formula  case  functional  remark  result
NiAl(110) + 4.3 Cl/nm² (adsorbed on the bare surface)  reaction Cl(g) → Cl(surface), A = 0.92 nm² per surface cell  rev-vdW-DF2//r²SCAN+rVV10  r2SCAN+rVV10 missed its lab check  mean reaction energy (from zero up to this coverage) -3.33 eV
gaseous RuClBr  name: bromochlororuthenium  ωB97M-V//ωB97X-D3(BJ)  -  Ru 4d share of the orbital emptied by vertical ionization 100 %; root-mean-square radius of the orbital emptied by vertical ionization 1.0 Å